Within PBE0-D3(BJ)/SMD//B3LYP-D4 with no outer waters, the aqueous conversion of [Cu(HS)(H2O)] (linear, singlet) to [Cu(HS)(H2O)2] (T-shaped, singlet) (balanced by liquid water; ligand, in any protonation state: sulfide) (remark: not checked against measurements) is found to have a standard Gibbs energy change at 25 °C of 7.6 kJ/mol.
the aqueous conversion of [MoO2(C2H2O4)(C2O4)(OH)]⁻ (distorted octahedral, singlet, ligand bound by 3 carboxyl O, protonated at carboxyl O ×2) to [MoO2(C2HO4)(C2O4)(H2O)]⁻ (octahedral, singlet, ligand bound by 3 carboxyl O, protonated at carboxyl O) (balanced by liquid water; ligand, in any protonation state: oxalate) was studied in r2SCAN-D4/SMD//B3LYP-D4 with no outer waters (remark: not checked against measurements), where its standard Gibbs energy change at 25 °C equals 6.1 kJ/mol.
Within r2SCAN-D4/SMD//B3LYP-D4 with no outer waters, the aqueous conversion of [Ru(C4H5NO4)(H2O)3]⁺ (octahedral, doublet, ligand bound by 1 amine N and 2 carboxyl O) to [Ru(C4H6NO4)(OH)(H2O)3]⁺ (octahedral, doublet, ligand bound by 1 amine N and 1 carboxyl O, protonated at carboxyl O) (balanced by liquid water; ligand, in any protonation state: L-aspartate) (remark: not checked against measurements) is found to have a standard Gibbs energy change at 25 °C of 24.0 kJ/mol.
the aqueous conversion of [Cu(NH2OH)(H2O)3]⁺ (roughly seesaw, singlet, ligand bound by 1 amine N, protonated at O on N) to [Cu(NH2OH)(H2O)2]⁺ (T-shaped, singlet, ligand bound by 1 amine N, protonated at O on N) (balanced by liquid water; ligand, in any protonation state: hydroxylamine) was studied in r2SCAN-D4/SMD//B3LYP-D4 with no outer waters (remark: not checked against measurements), where its standard Gibbs energy change at 25 °C equals -2.3 kJ/mol.
Within LC-ωPBE-D3(BJ)/SMD//B3LYP-D4 with no outer waters, the aqueous conversion of [Nb(C6H6O7)(OH)3] (distorted octahedral, singlet, ligand bound by 1 alcohol O and 2 carboxyl O, protonated at carboxyl O ×2) to [Nb(C6H6O7)(OH)3(H2O)] (octahedral, singlet, ligand bound by 1 alcohol O and 1 carboxyl O, protonated at carboxyl O ×2) (balanced by liquid water; ligand, in any protonation state: citrate) (remark: not checked against measurements) is found to have a standard Gibbs energy change at 25 °C of 14.5 kJ/mol.
Within PBE0-D3(BJ)/SMD//B3LYP-D4 with no outer waters, the aqueous conversion of [Ga(C3H2O4)2(H2O)2]⁻ (octahedral, singlet, ligand bound by 4 carboxyl O) to [Ga(C3H2O4)2(H2O)]⁻ (trigonal bipyramidal, singlet, ligand bound by 4 carboxyl O) (balanced by liquid water; ligand, in any protonation state: malonate) (remark: not checked against measurements) is found to have a standard Gibbs energy change at 25 °C of 9.6 kJ/mol.
the aqueous conversion of [TiF(OH)(H2O)4]²⁺ (octahedral, singlet) to [TiF(OH)(H2O)5]²⁺ (pentagonal bipyramidal, singlet) (any H2O consumed or released counted as liquid water) was studied in LC-ωPBE-D3(BJ)/SMD//B3LYP-D4 with no outer waters (remark: not checked against measurements), where its standard Gibbs energy change at 25 °C equals 39.7 kJ/mol.
the aqueous conversion of [Al(C4H2O4)(H2O)4]⁺ (octahedral, singlet, ligand bound by 2 carboxyl O) to [Al(C4H3O4)(OH)(H2O)4]⁺ (octahedral, singlet, ligand bound by 1 carboxyl O, protonated at carboxyl O) (balanced by liquid water; ligand, in any protonation state: maleate) was studied in LC-ωPBE-D3(BJ)/SMD//B3LYP-D4 with no outer waters (remark: not checked against measurements), where its standard Gibbs energy change at 25 °C equals 19.1 kJ/mol.
Within LC-ωPBE-D3(BJ)/SMD//B3LYP-D4 with no outer waters, the aqueous conversion of [Y(H2O)8]³⁺ (square antiprismatic, singlet) to [Y(H2O)9]³⁺ (tricapped trigonal prismatic, singlet) (any H2O consumed or released counted as liquid water) (remark: not checked against measurements) is found to have a standard Gibbs energy change at 25 °C of 20.9 kJ/mol.
the aqueous conversion of [CuF(OH)(H2O)3] (square pyramidal, doublet) to [CuF(OH)(H2O)4] (octahedral, doublet) (balanced by liquid water) was studied in r2SCAN-D4/SMD//B3LYP-D4 with no outer waters (remark: not checked against measurements), where its standard Gibbs energy change at 25 °C equals 5.9 kJ/mol.
Within ωB97M-V/SMD//B3LYP-D4 with 12 explicit outer waters and a learned potential's vibrations, the aqueous conversion of [Cd(NH2OH)(H2O)5]²⁺ (octahedral, singlet, ligand bound by 1 amine N, protonated at O on N) to [Cd(NH2OH)(H2O)6]²⁺ (capped trigonal prismatic, singlet, ligand bound by 1 amine N, protonated at O on N) (balanced by liquid water; ligand, in any protonation state: hydroxylamine) (remark: not checked against measurements; unsure by about 10 kJ/mol) is found to have a standard Gibbs energy change at 25 °C of 17.0 kJ/mol.
Within PBE0-D3(BJ)/SMD//B3LYP-D4 with no outer waters, the aqueous conversion of [Hf(C6H4O2)(OH)4]²⁻ (octahedral, singlet, ligand bound by 2 phenolic O) to [Hf(C6H5O2)(OH)5]²⁻ (octahedral, singlet, ligand bound by 1 phenolic O, protonated at phenolic O) (balanced by liquid water; ligand, in any protonation state: catecholate) (remark: not checked against measurements) is found to have a standard Gibbs energy change at 25 °C of 27.0 kJ/mol.
Within ωB97M-V/SMD//B3LYP-D4 with no outer waters, the aqueous conversion of [YF2(H2O)6]⁺ (dodecahedral, singlet) to [YF2(H2O)5]⁺ (pentagonal bipyramidal, singlet) (balanced by liquid water) (remark: not checked against measurements) is found to have a standard Gibbs energy change at 25 °C of 0.6 kJ/mol.
the aqueous conversion of [TiO(H3SiO4)(OH)2]⁻ (tetrahedral, singlet, ligand bound by 1 O, protonated at O ×3) to [Ti(H3SiO4)(OH)4(H2O)]⁻ (octahedral, singlet, ligand bound by 1 O, protonated at O ×3) (balanced by liquid water; ligand, in any protonation state: silicate) was studied in ωB97M-V/SMD//B3LYP-D4 with no outer waters (remark: not checked against measurements), where its standard Gibbs energy change at 25 °C equals 25.6 kJ/mol.
Within LC-ωPBE-D3(BJ)/SMD//B3LYP-D4 with no outer waters, the aqueous conversion of [Ce(NH3)(H2O)8]³⁺ (tricapped trigonal prismatic, doublet) to [Ce(NH3)(H2O)6]³⁺ (capped octahedral, doublet) (any H2O consumed or released counted as liquid water) (remark: not checked against measurements) is found to have a standard Gibbs energy change at 25 °C of -4.2 kJ/mol.
the aqueous conversion of [BiF2(OH)(H2O)2] (distorted square pyramidal, singlet) to [BiF2(OH)] (trigonal pyramidal, singlet) (any H2O consumed or released counted as liquid water) was studied in LC-ωPBE-D3(BJ)/SMD//B3LYP-D4 with no outer waters (remark: not checked against measurements), where its standard Gibbs energy change at 25 °C equals -12.5 kJ/mol.
the aqueous conversion of [ZrF4(H2O)4] (dodecahedral, singlet) to [ZrF4(H2O)2] (octahedral, singlet) (any H2O consumed or released counted as liquid water) was studied in LC-ωPBE-D3(BJ)/SMD//B3LYP-D4 with no outer waters (remark: not checked against measurements), where its standard Gibbs energy change at 25 °C equals -39.7 kJ/mol.
Within PBE0-D3(BJ)/SMD//B3LYP-D4 with no outer waters, the aqueous conversion of [Bi(H2PO4)(H2O)7]²⁺ (square antiprismatic, singlet, ligand bound by 1 phosphoryl O, protonated at phosphoryl O ×2) to [Bi(H2PO4)(H2O)5]²⁺ (pentagonal pyramidal, singlet, ligand bound by 1 phosphoryl O, protonated at phosphoryl O ×2) (balanced by liquid water; ligand, in any protonation state: phosphate) (remark: not checked against measurements) is found to have a standard Gibbs energy change at 25 °C of 3.7 kJ/mol.
Within ωB97M-V/SMD//B3LYP-D4 with no outer waters, the aqueous conversion of [Fe(C2H7O7P2)(H2O)4]²⁺ (octahedral, sextet, ligand bound by 2 phosphoryl O, protonated at alcohol O and phosphoryl O ×3) to [Fe(C2H7O7P2)(H2O)5]²⁺ (octahedral, sextet, ligand bound by 1 phosphoryl O, protonated at alcohol O and phosphoryl O ×3) (balanced by liquid water; ligand, in any protonation state: 1-hydroxyethane-1,1-diphosphonate) (remark: not checked against measurements) is found to have a standard Gibbs energy change at 25 °C of 9.7 kJ/mol.
the aqueous conversion of [Fe(C4H3O6)(H2O)3] (octahedral, sextet, ligand bound by 1 alcohol O and 2 carboxyl O, protonated at alcohol O) to [Fe(C4H4O6)(OH)(H2O)4] (octahedral, sextet, ligand bound by 1 carboxyl O, protonated at alcohol O ×2) (balanced by liquid water; ligand, in any protonation state: L-tartrate) was studied in LC-ωPBE-D3(BJ)/SMD//B3LYP-D4 with no outer waters (remark: not checked against measurements), where its standard Gibbs energy change at 25 °C equals 39.5 kJ/mol.
Within ωB97M-V/SMD//B3LYP-D4 with no outer waters, the aqueous conversion of [FeF4(H2O)2]⁻ (octahedral, sextet) to [FeF4(H2O)]⁻ (trigonal bipyramidal, sextet) (any H2O consumed or released counted as liquid water) (remark: not checked against measurements) is found to have a standard Gibbs energy change at 25 °C of 1.9 kJ/mol.
the aqueous conversion of [Hf(C2H3O2)(OH)5]²⁻ (distorted pentagonal bipyramidal, singlet, ligand bound by 2 carboxyl O) to [Hf(C2H3O2)(OH)5(H2O)]²⁻ (pentagonal bipyramidal, singlet, ligand bound by 1 carboxyl O) (balanced by liquid water; ligand, in any protonation state: acetate) was studied in PBE0-D3(BJ)/SMD//B3LYP-D4 with no outer waters (remark: not checked against measurements), where its standard Gibbs energy change at 25 °C equals 24.1 kJ/mol.
Within LC-ωPBE-D3(BJ)/SMD//B3LYP-D4 with no outer waters, the aqueous conversion of [Fe(NH3)4(H2O)2]²⁺ (octahedral, quintet) to [Fe(NH3)4(H2O)2]²⁺ (octahedral, singlet) (remark: not checked against measurements; a species may have a lower form) is found to have a standard Gibbs energy change at 25 °C of 82.5 kJ/mol.
Within ωB97M-V/SMD//B3LYP-D4 with no outer waters, the aqueous conversion of [Mo(OH)3(H2O)3]⁺ (distorted octahedral, triplet) to [Mo(OH)3(H2O)2]⁺ (trigonal bipyramidal, triplet) (any H2O consumed or released counted as liquid water) (remark: not checked against measurements) is found to have a standard Gibbs energy change at 25 °C of -0.7 kJ/mol.
the aqueous conversion of [GaCl2(OH)(H2O)2] (trigonal bipyramidal, singlet) to [GaCl2(OH)(H2O)3] (octahedral, singlet) (any H2O consumed or released counted as liquid water) was studied in LC-ωPBE-D3(BJ)/SMD//B3LYP-D4 with no outer waters (remark: not checked against measurements), where its standard Gibbs energy change at 25 °C equals 24.1 kJ/mol.
the aqueous conversion of [Zr(C2H4NO2)(OH)3(H2O)] (distorted octahedral, singlet, ligand bound by 1 O on N and 1 carbonyl O, protonated at amide N) to [Zr(C2H4NO2)(OH)3] (trigonal bipyramidal, singlet, ligand bound by 1 O on N and 1 carbonyl O, protonated at amide N) (balanced by liquid water; ligand, in any protonation state: acetohydroxamate) was studied in LC-ωPBE-D3(BJ)/SMD//B3LYP-D4 with no outer waters (remark: not checked against measurements), where its standard Gibbs energy change at 25 °C equals 11.7 kJ/mol.
Within ωB97M-V/SMD//B3LYP-D4 with 12 explicit outer waters and a learned potential's vibrations, the aqueous conversion of [Mg(C4H4O6)(H2O)5] (octahedral, singlet, ligand bound by 1 carboxyl O, protonated at alcohol O ×2) to [Mg(C4H4O6)(H2O)3] (octahedral, singlet, ligand bound by 1 alcohol OH and 2 carboxyl O, protonated at alcohol O and coordinated alcohol O) (balanced by liquid water; ligand, in any protonation state: L-tartrate) (remark: not checked against measurements; unsure by about 10 kJ/mol) is found to have a standard Gibbs energy change at 25 °C of 14.0 kJ/mol.
the aqueous conversion of [Fe(C4H5NO4)(H2O)3]⁺ (octahedral, sextet, ligand bound by 1 amine N and 2 carboxyl O) to [Fe(C4H6NO4)(OH)(H2O)4]⁺ (octahedral, sextet, ligand bound by 1 carboxyl O, protonated at amine N) (balanced by liquid water; ligand, in any protonation state: L-aspartate) was studied in r2SCAN-D4/SMD//B3LYP-D4 with no outer waters (remark: not checked against measurements), where its standard Gibbs energy change at 25 °C equals 5.4 kJ/mol.
the aqueous conversion of [Cu(C2H3N)(H2O)3]⁺ (distorted tetrahedral, singlet, ligand bound by 1 N) to [Cu(C2H3N)(H2O)2]⁺ (trigonal planar, singlet, ligand bound by 1 N) (balanced by liquid water; ligand, in any protonation state: acetonitrile) was studied in r2SCAN-D4/SMD//B3LYP-D4 with no outer waters (remark: not checked against measurements), where its standard Gibbs energy change at 25 °C equals -0.1 kJ/mol.
the aqueous conversion of [Ge(H2PO4)(OH)3(H2O)] (trigonal bipyramidal, singlet, ligand bound by 1 phosphoryl O, protonated at phosphoryl O ×2) to [Ge(H2PO4)(OH)3] (tetrahedral, singlet, ligand bound by 1 phosphoryl O, protonated at phosphoryl O ×2) (balanced by liquid water; ligand, in any protonation state: phosphate) was studied in ωB97M-V/SMD//B3LYP-D4 with no outer waters (remark: not checked against measurements), where its standard Gibbs energy change at 25 °C equals -2.6 kJ/mol.
the aqueous conversion of [In(HO2)(OH)(H2O)4]⁺ (octahedral, singlet, ligand bound by 1 O, protonated at O) to [In(H2O2)(OH)2(H2O)3]⁺ (octahedral, singlet, ligand bound by 1 OH, protonated at O and coordinated O) (balanced by liquid water; ligand, in any protonation state: peroxide) was studied in PBE0-D3(BJ)/SMD//B3LYP-D4 with no outer waters (remark: not checked against measurements), where its standard Gibbs energy change at 25 °C equals 7.8 kJ/mol.
the aqueous conversion of [TeO2(HO2)(OH)3]²⁻ (octahedral, singlet, ligand bound by 1 O, protonated at O) to [TeO3(HO2)(OH)]²⁻ (trigonal bipyramidal, singlet, ligand bound by 1 O, protonated at O) (balanced by liquid water; ligand, in any protonation state: peroxide) was studied in ωB97M-V/SMD//B3LYP-D4 with no outer waters (remark: not checked against measurements), where its standard Gibbs energy change at 25 °C equals 10.7 kJ/mol.